Within BEEF-vdW on rev-vdW-DF2 geometries, an ordered monolayer of the carboxylic acid C7H6O2 (R-COOH → RCOO* + H*, R = phenyl, H* on a surface anion) on bare MgO(100) surface (Γ = 4.55 molecules nm⁻², 2/cell) (remark: this kind of calculation missed its lab check; such changes were mostly too negative) is found to have a coating-induced work function change Δφ from the vacuum level shift under flat-band conditions of 0.50 eV. the homogeneous gas reaction ScBr<sub>3</sub> + GeH<sub>3</sub> → ScBr<sub>2</sub> + GeH<sub>3</sub>Br (abstraction route) was studied in transition-state theory with Eckart tunneling on PW6B95-D3(BJ)//ωB97X-D3(BJ) (remark: not checked against measurements; in ωB97M-V at 300 °C it's limited by the products' separation, so only an upper bound; a lower saddle may exist; overstated, as the saddle lies below the reactants), where its base-10 logarithm of the limiting high-pressure rate constant k<sub>∞</sub> in cm³ molecule⁻¹ s⁻¹ at 100 °C equals -19.9, its base-10 logarithm of the limiting high-pressure rate constant k<sub>∞</sub> in cm³ molecule⁻¹ s⁻¹ at 200 °C equals -17.7, its base-10 logarithm of the limiting high-pressure rate constant k<sub>∞</sub> in cm³ molecule⁻¹ s⁻¹ at 300 °C equals -16.3 and its base-10 logarithm of the limiting high-pressure rate constant k<sub>∞</sub> in cm³ molecule⁻¹ s⁻¹ at 400 °C equals -15.2. Within HSE06 on r2SCAN geometries, an In atom (with a share of the trapped electrons; neighbours O at 2.14, 2.15, 2.19 and 2.43 Å; nearest metal Zn at 2.61 Å; 1.64 Å from the defect) at an O vacancy (charge 0; the missing O was bonded to 1 In and 3 Zn; nearest metals Zn at 1.6 Å, In at 1.6 Å, Zn at 2.2 Å, Zn at 2.8 Å and In at 3.3 Å) in amorphous In-Zn-O with In:Zn = 1:2 (remark: such values missed their lab check, which had only other elements; a learned potential made the glass; it may ionize in a larger cell) is found to have a ¹¹⁵In NMR quadrupolar coupling parameter C_Q of -254 MHz and a quadrupolar asymmetry of 0.55. A Zn atom (bonded to 4 O at 1.86 to 2.05 Å) in amorphous multicomponent oxide with In, Ga and Zn cations in a mole ratio of 2:1:3 (defect-free, melt-quenched sample 4) was studied in DFT-r2SCAN (remark: such values missed their lab check; a learned potential made the glass), where its ⁶⁷Zn quadrupolar coupling constant C_Q equals 26.3 MHz and its quadrupolar asymmetry equals 0.55. CHCOH(ads) → CHCO(ads) + H(ads) on the Rh(100) surface was studied in optB88-vdW//rev-vdW-DF2 (remark: not checked against measurements), where its reaction energy for separately adsorbed reactants and products equals 0.12 eV. Within DFT-HSE06, the sulfur–vacancy complex (S<sub>O</sub>–Va<sub>Ga</sub>) in beta-Ga<sub>2</sub>O<sub>3</sub> (C2/m) (Ga site with 4 O neighbours at a mean 1.84 Å and O site with 3 Ga neighbours at a mean 1.91 Å, magnetic moment 1 μ_B at q = -2 and 0 μ_B at q = -3) (remark: one charge is never the lowest (negative U); such barriers missed their lab check, and real ones can be far lower) is found to have a classical thermal barrier for electron capture from the 1D configuration-coordinate model, starting charge state -2 of 0.02 eV and a Marcus electron-capture barrier, q = -2 of 0.02 eV. Within G0W0@ωB97X-D3(BJ)//ωB97X-D3(BJ), gaseous Ni(OH)2 (name: dihydroxonickel) (remark: not checked against measurements) is found to have an electron binding energy of occupied level 1, numbered downward from the highest with degenerate levels taken together of 10.8 eV, an electron binding energy of occupied level 2, numbered downward from the highest with degenerate levels taken together of 11.2 eV, an electron binding energy of occupied level 3, numbered downward from the highest with degenerate levels taken together of 11.2 eV, an electron binding energy of occupied level 4, numbered downward from the highest with degenerate levels taken together of 11.2 eV, an electron binding energy of occupied level 5, numbered downward from the highest with degenerate levels taken together of 11.6 eV and an electron binding energy of occupied level 6, numbered downward from the highest with degenerate levels taken together of 11.6 eV. Within harmonic transition-state theory on RPBE//rev-vdW-DF2, Co(CH<sub>2</sub>CHCH<sub>2</sub>)(CO)<sub>3</sub>* → Co(CH<sub>2</sub>CHCH)(CO)<sub>3</sub>* + H* on a CoSi(100) slab (Co/Si-terminated) with a preadsorbed H coverage of 15.4 nm⁻² (simulation cell of 1.56 nm² in the surface plane) (remark: may be too fast, as any rise to the separated fragments isn't counted) is found to have a log10 of the unblocked reaction probability per gas-surface encounter at 300 °C (no blocking by the layer) of -21.6.